At the PBEsol level, RuAl6 [R-3] shows a lowest zone-center optical phonon frequency (negative if imaginary) of 141.6 cm⁻¹, an ab-plane electron-phonon resistivity at 300 K of 19.89 micro-ohm cm, an e-ph resistivity at 300 K (I ∥ c) of 19.04 micro-ohm cm, a λep of 0.290 and a 300 K electron mean free path of 12.56 nm.
At the PBEsol level, Ru3Rh [P-6m2] shows a lowest zone-center optical phonon frequency (negative if imaginary) of 129.8 cm⁻¹.